First-principles data

According to HSE06 on r2SCAN geometries, B interstitial at the perfect screw dislocation in Si (Fd-3m) (Burgers vector 1/2⟨110⟩, line along ⟨110⟩, core structure: glide set, reconstructed with a double period, one defect per 15.4 Å of line) (remark: the same calculation in r2SCAN missed its lab check) has a binding energy to the dislocation (positive if they attract, Fermi level at mid-gap, charge -1 at the core and +1 in the bulk) of 2.19 eV, a binding energy to the dislocation (positive if they attract, charge +1) of 1.65 eV and a binding energy to the dislocation (positive if they attract, charge -1) of 2.82 eV.
At the HSE06 on r2SCAN geometries level, N substituting for C at the Si-core basal-plane 90° Shockley partial in SiC (P63mc) (4H polytype, Burgers vector 1/3⟨1-100⟩, line along ⟨11-20⟩, glide plane (0001), core structure: glide set, with the double-period reconstruction, one defect per 12.3 Å of line) (remark: the same calculation in r2SCAN missed its lab check in Si) shows a binding energy to the dislocation (positive if they attract, charge +1) of 0.35 eV.
According to r2SCAN meta-GGA, Mg_Ga at the As core of the 30° Shockley partial dislocation in GaAs (F-43m) (Burgers vector 1/6⟨112⟩, line along ⟨110⟩, glide plane (111), core structure: glide set, with its core atoms paired along the line, one defect per 16.0 Å of line) (remark: this method missed its lab check in Si; includes the potential of a charged line, which depends on the cell) has a binding energy to the dislocation (positive if they attract, charge -1) of 0.56 eV.
At the DFT (PBEsol) level, interstitial B at the 1/2⟨111⟩ edge dislocation in Mo (Im-3m) (Burgers vector 1/2⟨111⟩, line along ⟨112⟩, glide plane (110), one defect per 7.7 Å of line) (remark: the same calculation in r2SCAN missed its lab check in other metals) shows a binding energy to the dislocation (positive if they attract) of 2.37 eV.
According to r2SCAN on PBEsol geometries, substitutional Pt solute on the Ru site at the core of a basal-slip ⟨a⟩ edge dislocation in Ru (P63/mmc) (Burgers vector b = 1/3⟨11-20⟩, dislocation line ∥ ⟨1-100⟩, glide plane (0001), defect spacing along the line 9.3 Å) (remark: this method missed its lab check in other metals) has a binding energy to the dislocation (positive if they attract) of 0.73 eV.
At the r2SCAN on PBEsol geometries level, S_Al at the 1/2⟨110⟩ edge dislocation in Al (Fm-3m) (Burgers vector b = 1/2⟨110⟩, ξ = ⟨112⟩, glide on (111), linear defect density of 1 per 9.8 Å) (remark: this method missed its lab check) shows a binding energy to the dislocation (positive if they attract) of 0.99 eV.
According to r2SCAN meta-GGA, Mg on Ga's site at the threading mixed (a+c) dislocation in GaN (P63mc) (Burgers vector 1/3⟨11-23⟩, line along [0001], glide plane (1-100), lowest core structure found, one defect per 10.4 Å of line) (remark: this method missed its lab check in Si; may not be converged with the cell's size; an atom probe ranks the edge and mixed cores the other way; the clean core glided as it trapped holes) has a binding energy to the dislocation (positive if they attract, Fermi level 0.5 eV above the valence band) of 1.53 eV and a binding energy to the dislocation (positive if they attract, Fermi level 1.99 eV above the valence band) of 0.94 eV.
At the DFT (PBEsol) level, Ir on W's site at the 1/2⟨111⟩ edge dislocation in W (Im-3m) (Burgers vector 1/2⟨111⟩, line along ⟨112⟩, glide plane (110), one defect per 7.7 Å of line) (remark: the same calculation in r2SCAN missed its lab check) shows a binding energy to the dislocation (positive if they attract) of 1.48 eV.
At the r2SCAN on PBEsol geometries level, Ti on Cu's site at the 1/2⟨110⟩ 60° dislocation in Cu (Fm-3m) (Burgers vector 1/2⟨110⟩, line along ⟨110⟩, glide plane (111), one defect per 7.6 Å of line) (remark: this method missed its lab check) shows a binding energy to the dislocation (positive if they attract) of 0.21 eV.
At the HSE06 on r2SCAN geometries level, Si on Ge's site at the 90° Shockley partial in Ge (Fd-3m) (Burgers vector 1/6⟨112⟩, line along ⟨110⟩, glide plane (111), core structure: glide set, with the double-period reconstruction, one defect per 16.1 Å of line) (remark: the same calculation in r2SCAN missed its lab check in Si; an electronic state is unsure) shows a binding energy to the dislocation (positive if they attract, Fermi level 0.04 eV above the valence band) of 0.08 eV and a binding energy to the dislocation (positive if they attract, Fermi level 0.61 eV above the valence band) of 0.08 eV.